Calculated properties

monoclinic hafnium(IV) oxide (P21/c, no. 14), complex formed by Hf-site In and O-site S, charge -1, on the O site with 3 Hf at 2.04 to 2.14 Å, atom: Hf with 6 O at 2.04 to 2.27 Å and 1 S at 2.53 Å, 2.5 Å from the defect by HSE06 ΔSCF on r²SCAN geometries (remark: such values missed their lab check, which had only other elements; the frozen core may make Hf's shifts 10 to 20% too large) -> ΔEB(Hf 4f) relative to the perfect crystal -0.34 eV
bilayer of a-HfO2 on top of a-SiO2, Hf atom (bonded to 8 O at 2.04 to 2.34 Å; 3.2 Å from the defect's centre; 2.0 Å into the amorphous HfO2 from the interface) at interstitial O (charge 0; 3.4 Å into the amorphous HfO2 from the interface) in a stack by HSE06 ΔSCF (remark: atoms' shifts narrowly missed their lab check; one small model of the interface; the frozen core made Hf's shifts 21% too large in test molecules) -> ΔBE (Hf 4f, same atom, with defect minus without) -0.10 eV